{"compound": "MnCoGe", "space_group": "P63/mmc", "system": "V substituting for Mn, 16.7% V", "method": "v2-sregTM", "remark": "doubtful", "density of states within about 0.4 eV of the Fermi energy [states/eV per atom]": 0.786, "spin polarization near the Fermi level [%]": -9.70, "net magnetic moment of the simulation cell (spin only) [μB]": 14.71, "largest atomic spin magnetic moment [μB]": 2.699}
{"compound": "ordered Hf0.5Zr1.5TaN3", "space_group": "Cm", "method": "r2SCAN+rVV10", "density of states within about 0.4 eV of the Fermi energy [states/eV per atom]": 0.329}
{"compound": "Sn2Ge9Si5", "space_group": "Cm", "method": "vdW-DF3-opt2", "density of states within about 0.4 eV of the Fermi energy [states/eV per atom]": 0.087}
{"compound": "6R-tantalum diselenide", "space_group": "R3m", "system": "Sn(Ta) defect (site 2 of 2), site fraction 1/8", "method": "rVV10", "density of states within about 0.4 eV of the Fermi energy [states/eV per atom]": 0.502}
{"compound": "VCr2Mn3", "space_group": "P4/mmm", "system": "neutral Vac(Mn) defect (next to 4 Cr and 4 V), 24-site supercell", "method": "SCAN", "remark": "doubtful: a missing or small moment may come from starting with too little spin, or none", "density of states within about 0.4 eV of the Fermi energy [states/eV per atom]": 1.105}
{"compound": "HfCo2BSi", "space_group": "I4mm", "method": "HSE06", "density of states within about 0.4 eV of the Fermi energy [states/eV per atom]": 0.267}
{"compound": "RhCoZnAl", "space_group": "F-43m", "system": "neutral V(Zn) defect, 32-site supercell", "method": "r²SCAN", "density of states within about 0.4 eV of the Fermi energy [states/eV per atom]": 0.642}
{"compound": "Ta3Nb4C3N4", "space_group": "P3m1", "system": "O(N) defect (site 2 of 4), 8.33% O substitution", "method": "r²SCAN", "density of states within about 0.4 eV of the Fermi energy [states/eV per atom]": 0.417}
{"compound": "2H-niobium diselenide", "system": "Fe(Nb) defect, site fraction 1/8", "method": "LDA", "density of states within about 0.4 eV of the Fermi energy [states/eV per atom]": 0.567, "net magnetic moment of the simulation cell (spin only) [μB]": 0.002, "largest atomic spin magnetic moment [μB]": 0.001}
{"compound": "Au12In3Bi", "space_group": "Amm2", "method": "SCAN+rVV10", "density of states within about 0.4 eV of the Fermi energy [states/eV per atom]": 0.278}
{"compound": "VRh6Ga", "space_group": "P4/mmm", "system": "Ru(Rh) defect (next to 8 Rh and 4 V), site fraction 1/24", "method": "PBEsol", "density of states within about 0.4 eV of the Fermi energy [states/eV per atom]": 0.913}
{"compound": "YbRu2Ge2", "space_group": "I4/mmm", "system": "neutral Ge vacancy, 25-atom cell", "method": "PBEsol", "remark": "doubtful", "density of states within about 0.4 eV of the Fermi energy [states/eV per atom]": 3.181}